{"formula": "the reaction Ru(acac)2(CO)2* → Ru(acac)2(CO)* + CO* on Ru(0001) precovered with 7.5 O per nm²", "case": "1.59 nm² cell, acac: acetylacetonate", "xc": "RPBE//rev-vdW-DF2", "ΔEa,app (covered − clean), with gas-phase reference states [eV]": 1.60}